At the GGA-PBE level, LiZnMn2Se4 (I-4) shows a theoretical band gap of 0.00 eV.